Calculated properties

compound	symmetry	functional	result
AgAlTeSe	Cc	r2SCAN+rVV10	bulk modulus 55 GPa
Ba3Mg8Sb(PO4)8	P-1	r2SCAN0	formation energy -2.88 eV/atom